Computed values

r²SCAN+rVV10 shifted to the HSE06 gap gives BaPaBr6 [No. 12] a static index of refraction (electronic only) of 1.76, a high-frequency relative permittivity of 3.11, an index of refraction at 589 nm of 1.79, an optical birefringence (λ → ∞) of 0.038, a Δn at 589 nm of 0.041 and an Abbe's number of 36.

r²SCAN shifted to the HSE06 gap + SOC predicts that Sr8AgBi5 [No. 82] has a static index of refraction (electronic only) of 3.56, a high-frequency relative permittivity of 12.7, an index of refraction at 589 nm of 3.48, an optical birefringence (λ → ∞) of 0.176, a Δn at 589 nm of 0.173 and a direct optical absorption onset E_onset at 1 μm⁻¹ of 0.96 eV.

r²SCAN shifted to the HSE06 gap + SOC gives NaIF6 [No. 148] a static index of refraction (electronic only) of 1.62, a high-frequency relative permittivity of 2.64, an index of refraction at 589 nm of 1.66, an optical birefringence (λ → ∞) of 0.003, a Δn at 589 nm of 0.001 and an Abbe's number of 23.

r²SCAN+U shifted to the HSE06 gap predicts that ZnVO3 [No. 63] has a static index of refraction (electronic only) of 1.89, a high-frequency relative permittivity of 3.56, an index of refraction at 589 nm of 1.93, an optical birefringence (λ → ∞) of 0.180, a Δn at 589 nm of 0.191 and an Abbe's number of 28.

r²SCAN shifted to the HSE06 gap predicts that Zn2VO4(OH) [Pnma] has a static index of refraction (electronic only) of 2.00, a high-frequency relative permittivity of 3.99, an index of refraction at 589 nm of 2.05, an optical birefringence (λ → ∞) of 0.020, a Δn at 589 nm of 0.019 and an Abbe's number of 27.

r²SCAN+rVV10 shifted to the HSE06 gap predicts that K3Bi3USe8 [No. 166] has a static index of refraction (electronic only) of 2.59, a high-frequency relative permittivity of 6.69, an index of refraction at 589 nm of 2.79, an optical birefringence (λ → ∞) of 0.274, a Δn at 589 nm of 0.364 and a direct optical absorption onset E_onset at 1 μm⁻¹ of 2.83 eV.

r²SCAN+rVV10 shifted to the HSE06 gap predicts that Pb3SnBr8 [R-3m] has a static index of refraction (electronic only) of 2.21, a high-frequency relative permittivity of 4.89, an index of refraction at 589 nm of 2.33, an optical birefringence (λ → ∞) of 0.085, a Δn at 589 nm of 0.093 and an Abbe's number of 14.

r²SCAN shifted to the HSE06 gap gives Ag4TiS5 [I4] a static index of refraction (electronic only) of 4.99, a high-frequency relative permittivity of 24.9, an index of refraction at 589 nm of 3.19, an optical birefringence (λ → ∞) of 2.677, a Δn at 589 nm of 0.750 and a direct optical absorption onset E_onset at 1 μm⁻¹ of 0.58 eV.

In experiments on CdI2 (phase not stated), the refractive index is 2.7 (at 600 nm), the electronic permittivity is 4.6 (in the basal plane, infrared reflectivity) and the size of the birefringence is 0.2 (single crystal, at 650 nm, approximate, uniaxial negative). r²SCAN shifted to the HSE06 gap + SOC predicts that 6H-cadmium iodide [No. 156] has a static index of refraction (electronic only) of 2.24, a high-frequency relative permittivity of 5.00, an index of refraction at 589 nm of 2.35, an optical birefringence (λ → ∞) of 0.033, a Δn at 589 nm of 0.035 and an Abbe's number of 14.

r²SCAN shifted to the HSE06 gap + SOC gives Pb2SeBr2 [No. 166] a static index of refraction (electronic only) of 2.88, a high-frequency relative permittivity of 8.32, an index of refraction at 589 nm of 3.41, an optical birefringence (λ → ∞) of 0.137, a Δn at 589 nm of 0.200 and a direct optical absorption onset E_onset at 1 μm⁻¹ of 1.59 eV.

r²SCAN+U shifted to the HSE06 gap predicts that SrCrF4 [I4/mcm] has a static index of refraction (electronic only) of 1.50, a high-frequency relative permittivity of 2.24, an index of refraction at 589 nm of 1.50, an optical birefringence (λ → ∞) of 0.006, a Δn at 589 nm of 0.008 and an Abbe's number of 76.

r²SCAN shifted to the HSE06 gap predicts that CuRhSiS4 [No. 74] has a static index of refraction (electronic only) of 3.19, a high-frequency relative permittivity of 10.2, an index of refraction at 589 nm of 3.84, an optical birefringence (λ → ∞) of 0.095, a Δn at 589 nm of 0.366 and a direct optical absorption onset E_onset at 1 μm⁻¹ of 1.89 eV.